First-principles data

Calculations on Sr3Te4 (C2/m) with r²SCAN+rVV10 yield a heat of formation of -1.52 eV per atom. Calculations on Cd4ZnSe5 (cadmium zinc selenide) (#160) with r²SCAN+rVV10 yield a heat of formation of -0.73 eV per atom. Calculations on CuGeAsSe (R3m) with r²SCANh yield a heat of formation of -0.22 eV per atom. Calculations on LiSrN (lithium strontium nitride) (#62) with r2SCAN yield a heat of formation of -0.61 eV per atom. With r2SCAN, we obtain for fluorite-type CoSi2 (#225) a heat of formation of -0.40 eV per atom. Experimentally, it has a formation enthalpy of -23.6 kcal/mol (CaF2 type, 298 K). With r²SCAN+rVV10, we obtain for Mn6AlGe (manganese aluminum germanide) (#123) a heat of formation of -0.20 eV per atom. Calculations on Ba6Pd (Pnma) with r2SCAN yield a heat of formation of -0.22 eV per atom. Calculations on intermetallic Sr3Ag2 (#127) with r2SCAN yield a heat of formation of -0.23 eV per atom.